1. CuMgMn3O8 (space group Cm): r2SCAN+U average copper spin moment with its induced spin polarisation included 1 Bohr magnetons
2. Ag2FeScO4 (space group P-3m1): r2SCAN+U average iron spin moment with its induced spin polarisation included 5 Bohr magnetons
3. NiBr2 (space group R-3m): r2SCAN+U+rVV10 average nickel spin moment with its induced spin polarisation included 2 Bohr magnetons
4. RbV2MoO8 (space group P-1): r2SCAN+U average molybdenum spin moment with its induced spin polarisation included 1 Bohr magnetons
5. KCrZrS4 (space group Pm): r2SCAN average chromium spin moment with its induced spin polarisation included 3 Bohr magnetons
6. TiVAt6 (space group P-31m): r2SCAN average vanadium spin moment with its induced spin polarisation included 2.82 Bohr magnetons
7. Ba3ZnW2O9 (space group C2): r2SCAN+U average tungsten spin moment with its induced spin polarisation included 1 Bohr magnetons
8. CaRhTeO6 (space group P312): r2SCAN average rhodium spin moment with its induced spin polarisation included 1 Bohr magnetons